Calculations on a tantalum substitutional on niobium (Ta_Nb) in RbB2NbO6 (#31) (sublattice concentration 1/4) with r²SCAN yield a lattice constant a of 7.490 Å, a lattice constant b of 3.949 Å, a lattice constant c of 9.487 Å, a mean distance from the doped site to its 6 nearest neighbours of 1.985 Å and a change in volume per atom of -0.172 %.

Calculations on LaPd5P (#123) with HSE yield a density of states within about 0.4 eV of the Fermi level of 0.310 states/eV per atom.

Calculations on Ba2RuAlO6 (#225) with GGA-PBEsol (remark: not the ground state; doubtful: the moment doesn't fit the electron count, so bands are partly filled on this k-mesh) yield a density of states within about 0.4 eV of the Fermi level of 0.269 states/eV per atom, a spin polarisation near the Fermi level of 30.17 % and a largest spin moment on one atom of 1.340 μB.

With r2SCAN+SOC, we obtain for Ag8Cu(0001) (#148) (13.8 Å thick film) (remark: doubtful: it includes the strain energy of another functional's geometry) a surface energy of 0.93 J/m2.

With r2SCAN+rVV10, we obtain for a zirconium substitutional on lanthanum (Zr_La) in La2FeSnO6 (#148) (sublattice concentration 1/6) (remark: not the ground state) a net spin moment of the cell of 13 μB and a largest spin moment on one atom of 3.968 μB.

With r²SCAN, we obtain for a beryllium substitutional on germanium (Be_Ge) in Zr3GeO8 (#121) (sublattice concentration 1/4) a lattice constant a of 5.015 Å, a lattice constant c of 10.43 Å, a mean distance from the doped site to its 4 nearest neighbours of 1.678 Å and a change in volume per atom of -0.607 %.

With PET-MAD-S 1.6 (machine-learned potential), we obtain for La2AsSe(110) (#123) (15.2 Å thick film) a surface energy of 0.63 J/m2.

With LDA+U, we obtain for Nb2VO6 (#12) a magnetic moment of 0.33 μB/atom.